Calculated properties

1. perovskite SrTiO3 with 4 Ca for Sr and 4 Hf for Ti in 8 formula units, one quasi-random cell, stress-free: HSE06 on r²SCAN+rVV10 geometries (remark: not checked against measurements; the perovskite cell's tilts and polarity may come from its cation order) energy with respect to 0.5 SrTiO3 + 0.5 CaHfO3 in their perovskite phases 137.4 meV per formula unit